When GeSi15 in Amm2 (+0.5% biaxial strain in the (010) plane) is calculated with GFN1-xTB (tight binding), the calculated minimum direct energy gap is 0.527 eV.
When Ga2AlAs3 in P3m1 (on the lattice of Ga2AlP3) is calculated with GGA-PBEsol, the static k value is 12.4.
When Nb3CN2 in Immm is calculated with MACE-MPA-0 (machine-learned potential), the cell volume per atom is 11.2 Å³ per atom.
We ran GGA-PBEsol on aluminium orthophosphate in I-4 (biaxial ε∥ = -1.5%, (001) plane) (remark: without LO-TO splitting) and found that its ω_max(Γ) is 1085 cm^-1.
We ran GGA-PBEsol on CrMo2Hf3N6 in P3m1 (remark: not the ground state) and found that its cell volume per atom is 10.5 Å³ per atom.
We ran SevenNet-l3i5 (machine-learned potential) on VGaLiS4 in Imma (biaxial ε∥ = +2%, (100) plane) and found that its cell volume per atom is 19.2 Å³ per atom.
We ran GGA-PBEsol on WPtO4 in P2/c (remark: doubtful: it includes the strain energy of another functional's geometry) and found that its formation energy from the elements is -1.30 eV per atom.
When Sc2NbVGa4Sb4 in C222 is calculated with GGA-PBEsol, the DOS within ~0.4 eV of EF is 0.517 states/eV per atom.
We ran DFT-LDA on Cs2RbTaSe8 in I-42m and found that its lowest q = 0 optical phonon frequency ν_opt (minus sign if imaginary) is 12.27 cm^-1.
We ran SCAN on HgZnMgTe3 in Imm2 (+2% biaxial (001) strain at constant perpendicular cell length) and found that its harmonic average of the effective mass of holes over crystal directions is 0.186 m0.
We ran GGA-PBE on WNbO4 in Cmmm (biaxial ε∥ = +3%, (001) plane) and found that its DOS within ~0.2 eV of EF is 0.513 states/eV per atom, its strain energy per atom is 32.88 meV/atom and its average in-plane normal stress (+ tensile, − compressive) is 14.60 GPa.
We ran GGA-PBE on TaWN2 in P3m1 (constrained to the WMoN2 lattice) and found that its calculated band gap is 0.00 eV.
We ran SevenNet-0 (machine-learned potential) on AlB2-type titanium diboride (shear strain of +2.25% between the [0001] and [1-100] directions) and found that its strain energy per atom is 2.047 meV/atom and its shear stress τ is 3.394 GPa.
We ran GGA-PBEsol on MoW2O9 in Cmmm and found that its cell volume per atom is 14.9 Å³ per atom.
When V5Hf3N8 in Pmm2 is calculated with PET-OMat-S (machine-learned potential), the GH is 140.5 GPa, the Young's modulus E in the Hill approximation is 359.5 GPa, the VRH Poisson's ratio is 0.279, the longitudinal wave velocity of the polycrystalline aggregate is 6.925 km/s, the polycrystalline shear wave velocity is 3.832 km/s and the Debye temperature ΘD from the average sound velocity is 594.2 K.
When In3PAs2 in P3m1 is calculated with GFN1-xTB (tight binding), the bulk modulus is 58 GPa.